Computed values

Calculations on beta-MnB (+0.75% biaxial strain parallel to (010)) with GGA-PBEsol yield a density of states within about 0.2 eV of the Fermi level of 0.599 states/eV per atom, a spin polarisation near the Fermi level of 34.05 %, a largest spin moment on one atom of 1.818 μB, an energy relative to the unstrained cell of 1.103 meV/atom and a mean in-plane stress, positive in tension of 3.822 GPa.
With rev-vdW-DF2, we obtain for Pt₄In₃Sn in Fmmm (keeping the Pt₄In₃Ga lattice) a density of states within about 0.2 eV of the Fermi level of 0.362 states/eV per atom.
With DFT-LDA, we obtain for Co₃Mo₂Al in P4/mmm a density of states within about 0.2 eV of the Fermi level of 0.516 states/eV per atom.
With r²SCAN, we obtain for NbCu₂Al in Fm3̄m a density of states within about 0.2 eV of the Fermi level of 0.668 states/eV per atom and a mean Fermi velocity of 3.167 10⁵ m/s.
Calculations on LaZn₃Al in I4mm ([110] axis strained uniaxially by -1.6%) with HSE yield a density of states within about 0.2 eV of the Fermi level of 0.314 states/eV per atom.
With GGA-PBEsol, we obtain for ordered LaNiSn₀.₅Si₀.₅As in P4mm (-0.5% biaxial strain parallel to (001)) a density of states within about 0.2 eV of the Fermi level of 0.605 states/eV per atom, an energy relative to the unstrained cell of 0.528 meV/atom and a mean in-plane stress, positive in tension of -0.805 GPa.
Calculations on NbAlF₃ in Pm3̄m (keeping the NbGaF₃ lattice) with r²SCAN yield a density of states within about 0.2 eV of the Fermi level of 1.278 states/eV per atom.
With r²SCAN, we obtain for TaNbC2 in P3m1 (on the lattice of TaNbN2) a density of states within about 0.2 eV of the Fermi level of 0.603 states/eV per atom.
With HSE, we obtain for Ta5WMn4 in P4/mmm (at 6 GPa) a density of states within about 0.2 eV of the Fermi level of 0.349 states/eV per atom.
Calculations on SrMgZn₂In₂ in P3̄m1 with r2SCAN+SOC yield a density of states within about 0.2 eV of the Fermi level of 0.351 states/eV per atom.
With GGA-PBEsol, we obtain for Mg₃YTe₄ in Cmmm (+3% biaxial strain parallel to (001)) a density of states within about 0.2 eV of the Fermi level of 0.368 states/eV per atom, an energy relative to the unstrained cell of 12.82 meV/atom and a mean in-plane stress, positive in tension of 2.594 GPa.
Calculations on NbMo₂S₃Se₃ in P3m1 ([11̄00] axis strained uniaxially by +0.5%) with HSE06+D3(BJ) yield a density of states within about 0.2 eV of the Fermi level of 0.208 states/eV per atom.